Simulation summary

- the gas-phase reaction Zr(MeCp)Br3 → Zr(MeCp)Br2 + Br: a collision-limit estimate on r²SCAN-D4//PBE0-D3(BJ) (remark: not checked against measurements) log10 of an upper bound on the high-pressure rate constant in s⁻¹ (200 °C) -26.2, log10 of an upper bound on the high-pressure rate constant in s⁻¹ (300 °C) -18.6, log10 of an upper bound on the high-pressure rate constant in s⁻¹ (400 °C) -13.2
- gas-phase reaction InBr3(thf) → InBr3 + THF, thf: tetrahydrofuran: a collision-limit estimate on PBE0-D3(BJ) (remark: not checked against measurements) log10 of an upper bound on the high-pressure rate constant in s⁻¹ (200 °C) 7.5, log10 of an upper bound on the high-pressure rate constant in s⁻¹ (300 °C) 9.4, log10 of an upper bound on the high-pressure rate constant in s⁻¹ (400 °C) 10.7
- gas-phase reaction SiF3(NEtMe) → SiF2(NEtMe) + F: a collision-limit estimate on ωB97M-V//PBE0-D3(BJ) (remark: not checked against measurements) log10 of an upper bound on the high-pressure rate constant in s⁻¹ (200 °C) -57.3, log10 of an upper bound on the high-pressure rate constant in s⁻¹ (300 °C) -44.3, log10 of an upper bound on the high-pressure rate constant in s⁻¹ (400 °C) -35.1
- gas-phase reaction Si(OMe)3(dmae) → Si(OMe)3 + dmae, dmae: 2-dimethylaminoethoxo: a collision-limit estimate on PBE0-D3(BJ) (remark: not checked against measurements) log10 of an upper bound on the high-pressure rate constant in s⁻¹ (200 °C) -32.1, log10 of an upper bound on the high-pressure rate constant in s⁻¹ (300 °C) -22.8, log10 of an upper bound on the high-pressure rate constant in s⁻¹ (400 °C) -16.3
- gas-phase reaction AsCl2(NEtMe) → AsCl2 + NEtMe: a collision-limit estimate on CCSD(T)//PBE0-D3(BJ) (remark: not checked against measurements) log10 of an upper bound on the high-pressure rate constant in s⁻¹ (200 °C) -8.4, log10 of an upper bound on the high-pressure rate constant in s⁻¹ (300 °C) -3.5, log10 of an upper bound on the high-pressure rate constant in s⁻¹ (400 °C) -0.1
- gas-phase reaction Ga(OEt) → Ga + OEt: a collision-limit estimate on CCSD(T)//PBE0-D3(BJ) (remark: not checked against measurements) log10 of an upper bound on the high-pressure rate constant in s⁻¹ (200 °C) -27.6, log10 of an upper bound on the high-pressure rate constant in s⁻¹ (300 °C) -19.8, log10 of an upper bound on the high-pressure rate constant in s⁻¹ (400 °C) -14.3
- gas-phase reaction PtF4 → PtF3 + F: a collision-limit estimate on ωB97M-V//PBE0-D3(BJ) (remark: not checked against measurements; spin-orbit coupling is treated only roughly) log10 of an upper bound on the high-pressure rate constant in s⁻¹ (200 °C) -11.9, log10 of an upper bound on the high-pressure rate constant in s⁻¹ (300 °C) -6.8, log10 of an upper bound on the high-pressure rate constant in s⁻¹ (400 °C) -3.2
- gas-phase reaction MoCl3(OiPr)2 → MoCl2(OiPr)2 + Cl: a collision-limit estimate on r²SCAN-D4//PBE0-D3(BJ) (remark: not checked against measurements) log10 of an upper bound on the high-pressure rate constant in s⁻¹ (200 °C) -15.6, log10 of an upper bound on the high-pressure rate constant in s⁻¹ (300 °C) -9.9, log10 of an upper bound on the high-pressure rate constant in s⁻¹ (400 °C) -5.9
- gas-phase reaction GaEt3 → GaEt2 + Et: a collision-limit estimate on r²SCAN-D4//PBE0-D3(BJ) (remark: not checked against measurements) log10 of an upper bound on the high-pressure rate constant in s⁻¹ (200 °C) -9.3, log10 of an upper bound on the high-pressure rate constant in s⁻¹ (300 °C) -4.2, log10 of an upper bound on the high-pressure rate constant in s⁻¹ (400 °C) -0.6
- gas-phase reaction [Cd(OH)2]2 → 2 Cd(OH)2: a collision-limit estimate on CCSD(T)//PBE0-D3(BJ) (remark: not checked against measurements; a structure keeps a stray imaginary mode) log10 of an upper bound on the high-pressure rate constant in s⁻¹ (200 °C) 1.7, log10 of an upper bound on the high-pressure rate constant in s⁻¹ (300 °C) 4.5, log10 of an upper bound on the high-pressure rate constant in s⁻¹ (400 °C) 6.5
- gas-phase reaction Ni(CO)2 → Ni(CO) + CO: a collision-limit estimate on r²SCAN-D4//PBE0-D3(BJ) (remark: not checked against measurements) log10 of an upper bound on the high-pressure rate constant in s⁻¹ (200 °C) -7.7, log10 of an upper bound on the high-pressure rate constant in s⁻¹ (300 °C) -3.4, log10 of an upper bound on the high-pressure rate constant in s⁻¹ (400 °C) -0.5
- the gas-phase reaction AlF3(NCMe) → AlF3 + MeCN, NCMe: acetonitrile: a collision-limit estimate on CCSD(T)//PBE0-D3(BJ) (remark: not checked against measurements) log10 of an upper bound on the high-pressure rate constant in s⁻¹ (200 °C) 3.1, log10 of an upper bound on the high-pressure rate constant in s⁻¹ (300 °C) 5.6, log10 of an upper bound on the high-pressure rate constant in s⁻¹ (400 °C) 7.3
- gas-phase reaction TaEt5 → TaEt4 + Et: a collision-limit estimate on ωB97M(2)//PBE0-D3(BJ) (remark: not checked against measurements) log10 of an upper bound on the high-pressure rate constant in s⁻¹ (200 °C) -4.4, log10 of an upper bound on the high-pressure rate constant in s⁻¹ (300 °C) 0.0, log10 of an upper bound on the high-pressure rate constant in s⁻¹ (400 °C) 3.1
- gas-phase reaction IrCp(CO)(OH2) → IrCp(CO) + H2O: a collision-limit estimate on r²SCAN-D4//PBE0-D3(BJ) (remark: not checked against measurements; a ground state's spin is unsure) log10 of an upper bound on the high-pressure rate constant in s⁻¹ (200 °C) 10.1, log10 of an upper bound on the high-pressure rate constant in s⁻¹ (300 °C) 11.4, log10 of an upper bound on the high-pressure rate constant in s⁻¹ (400 °C) 12.3
- gas-phase reaction ZnClI → ZnCl + I: a collision-limit estimate on r²SCAN-D4//PBE0-D3(BJ) (remark: not checked against measurements) log10 of an upper bound on the high-pressure rate constant in s⁻¹ (200 °C) -17.7, log10 of an upper bound on the high-pressure rate constant in s⁻¹ (300 °C) -11.8, log10 of an upper bound on the high-pressure rate constant in s⁻¹ (400 °C) -7.6
- the gas-phase reaction [Ge(OH)2]2 → 2 Ge(OH)2: a collision-limit estimate on ωB97M(2)//PBE0-D3(BJ) (remark: not checked against measurements) log10 of an upper bound on the high-pressure rate constant in s⁻¹ (200 °C) 8.8, log10 of an upper bound on the high-pressure rate constant in s⁻¹ (300 °C) 10.4, log10 of an upper bound on the high-pressure rate constant in s⁻¹ (400 °C) 11.6
- gas-phase reaction [In(NEt2)3]2 → 2 In(NEt2)3: a collision-limit estimate on ωB97M(2)//PBE0-D3(BJ) (remark: not checked against measurements) log10 of an upper bound on the high-pressure rate constant in s⁻¹ (200 °C) 2.8, log10 of an upper bound on the high-pressure rate constant in s⁻¹ (300 °C) 6.2, log10 of an upper bound on the high-pressure rate constant in s⁻¹ (400 °C) 8.5
- gas-phase reaction Hf(NHMe)(OMe)3 → Hf(OMe)3 + NHMe: a collision-limit estimate on ωB97M-V//PBE0-D3(BJ) (remark: not checked against measurements) log10 of an upper bound on the high-pressure rate constant in s⁻¹ (200 °C) -23.3, log10 of an upper bound on the high-pressure rate constant in s⁻¹ (300 °C) -15.7, log10 of an upper bound on the high-pressure rate constant in s⁻¹ (400 °C) -10.3
- gas-phase reaction Hf(SiMe3)4 → Hf(SiMe3)3 + SiMe3: a collision-limit estimate on PBE0-D3(BJ) (remark: not checked against measurements) log10 of an upper bound on the high-pressure rate constant in s⁻¹ (200 °C) -8.0, log10 of an upper bound on the high-pressure rate constant in s⁻¹ (300 °C) -3.1, log10 of an upper bound on the high-pressure rate constant in s⁻¹ (400 °C) 0.4
- gas-phase reaction BI2 → BI + I: a collision-limit estimate on ωB97M-V//PBE0-D3(BJ) (remark: not checked against measurements) log10 of an upper bound on the high-pressure rate constant in s⁻¹ (200 °C) -5.7, log10 of an upper bound on the high-pressure rate constant in s⁻¹ (300 °C) -2.1, log10 of an upper bound on the high-pressure rate constant in s⁻¹ (400 °C) 0.4
- gas-phase reaction RuCl2 → RuCl + Cl: a collision-limit estimate on ωB97M(2)//PBE0-D3(BJ) (remark: not checked against measurements; spin-orbit coupling is treated only roughly) log10 of an upper bound on the high-pressure rate constant in s⁻¹ (200 °C) -27.4, log10 of an upper bound on the high-pressure rate constant in s⁻¹ (300 °C) -19.7, log10 of an upper bound on the high-pressure rate constant in s⁻¹ (400 °C) -14.3
- gas-phase reaction GeI3 → GeI2 + I: a collision-limit estimate on ωB97M(2)//PBE0-D3(BJ) (remark: not checked against measurements) log10 of an upper bound on the high-pressure rate constant in s⁻¹ (200 °C) 5.3, log10 of an upper bound on the high-pressure rate constant in s⁻¹ (300 °C) 7.2, log10 of an upper bound on the high-pressure rate constant in s⁻¹ (400 °C) 8.6
- gas-phase reaction Li(C5Me5) → Li + C5Me5: a collision-limit estimate on r²SCAN-D4//PBE0-D3(BJ) (remark: not checked against measurements) log10 of an upper bound on the high-pressure rate constant in s⁻¹ (200 °C) -12.8, log10 of an upper bound on the high-pressure rate constant in s⁻¹ (300 °C) -7.4, log10 of an upper bound on the high-pressure rate constant in s⁻¹ (400 °C) -3.7
- gas-phase reaction In(OtBu) → In + OtBu: a collision-limit estimate on ωB97M(2)//PBE0-D3(BJ) (remark: not checked against measurements; spin-orbit coupling is treated only roughly) log10 of an upper bound on the high-pressure rate constant in s⁻¹ (200 °C) -22.4, log10 of an upper bound on the high-pressure rate constant in s⁻¹ (300 °C) -15.7, log10 of an upper bound on the high-pressure rate constant in s⁻¹ (400 °C) -10.9
- gas-phase reaction ZrF3 → ZrF2 + F: a collision-limit estimate on ωB97M(2)//PBE0-D3(BJ) (remark: not checked against measurements; a ground state's spin is unsure) log10 of an upper bound on the high-pressure rate constant in s⁻¹ (200 °C) -57.0, log10 of an upper bound on the high-pressure rate constant in s⁻¹ (300 °C) -44.1, log10 of an upper bound on the high-pressure rate constant in s⁻¹ (400 °C) -35.0
- the gas-phase reaction Nb(SiMe3)F4 → NbF4 + SiMe3: a collision-limit estimate on r²SCAN-D4//PBE0-D3(BJ) (remark: not checked against measurements) log10 of an upper bound on the high-pressure rate constant in s⁻¹ (200 °C) -2.5, log10 of an upper bound on the high-pressure rate constant in s⁻¹ (300 °C) 1.2, log10 of an upper bound on the high-pressure rate constant in s⁻¹ (400 °C) 3.8
- the gas-phase reaction SH → S + H: a collision-limit estimate on PBE0-D3(BJ) (remark: not checked against measurements) log10 of an upper bound on the high-pressure rate constant in s⁻¹ (200 °C) -23.6, log10 of an upper bound on the high-pressure rate constant in s⁻¹ (300 °C) -16.8, log10 of an upper bound on the high-pressure rate constant in s⁻¹ (400 °C) -12.1
- gas-phase reaction [Mo(OH)5]2 → 2 Mo(OH)5: a collision-limit estimate on ωB97M-V//PBE0-D3(BJ) (remark: not checked against measurements; a ground state's spin is unsure) log10 of an upper bound on the high-pressure rate constant in s⁻¹ (200 °C) 11.9
- gas-phase reaction GeH3(hmds) → GeH3 + hmds, hmds: bis(trimethylsilyl)amido: a collision-limit estimate on r²SCAN-D4//PBE0-D3(BJ) (remark: not checked against measurements) log10 of an upper bound on the high-pressure rate constant in s⁻¹ (200 °C) -17.8, log10 of an upper bound on the high-pressure rate constant in s⁻¹ (300 °C) -11.3, log10 of an upper bound on the high-pressure rate constant in s⁻¹ (400 °C) -6.8
- the gas-phase reaction Ta(SiMe3)F4 → TaF4 + SiMe3: a collision-limit estimate on CCSD(T)//PBE0-D3(BJ) (remark: not checked against measurements) log10 of an upper bound on the high-pressure rate constant in s⁻¹ (200 °C) -8.4, log10 of an upper bound on the high-pressure rate constant in s⁻¹ (300 °C) -3.7, log10 of an upper bound on the high-pressure rate constant in s⁻¹ (400 °C) -0.3
- gas-phase reaction Ge(NH2)2 → Ge(NH2) + NH2: a collision-limit estimate on r²SCAN-D4//PBE0-D3(BJ) (remark: not checked against measurements) log10 of an upper bound on the high-pressure rate constant in s⁻¹ (200 °C) -19.6, log10 of an upper bound on the high-pressure rate constant in s⁻¹ (300 °C) -13.1, log10 of an upper bound on the high-pressure rate constant in s⁻¹ (400 °C) -8.6
- gas-phase reaction TiF4(NH3) → TiF4 + NH3: a collision-limit estimate on PBE0-D3(BJ) (remark: not checked against measurements) log10 of an upper bound on the high-pressure rate constant in s⁻¹ (200 °C) 8.9, log10 of an upper bound on the high-pressure rate constant in s⁻¹ (300 °C) 10.2, log10 of an upper bound on the high-pressure rate constant in s⁻¹ (400 °C) 11.2